Computed values

An In atom (with a share of the trapped electrons; neighbours O at 2.02, 2.20 and 2.24 Å; nearest metal In at 2.77 Å; 2.14 Å from the defect) at an O vacancy holding one H (charge -1; as H on metal; the missing O was bonded to 2 In and 1 Zn; nearest metals In at 2.1 Å, In at 2.1 Å, Zn at 2.2 Å, Zn at 2.7 Å and Zn at 3.6 Å) in low-density a-InGaZnO4 (ρ = 4.75 g/cm³) was studied in LAK on r2SCAN geometries (remark: such values missed their lab check, which had only other elements; a learned potential made the glass; metals trap two of the electrons, and in HSE06 such forms are almost never as stable as charge +1), where its indium-115 quadrupolar coupling C_Q equals -418 MHz and its electric field gradient asymmetry parameter equals 0.67.